[r2SCAN] Ac2Au4ZnSi3 (P-4m2): plasma frequency = 4.55 eV, vF,rms = 6.59 ×10⁵ m/s, electrical resistivity times electron MFP = 16.8 ×10⁻¹⁶ Ω m², lowest free-carrier plasma energy = 3.72 eV, ħω_p (max) = 4.91 eV, ρλ product along the best axis = 14.0 ×10⁻¹⁶ Ω m²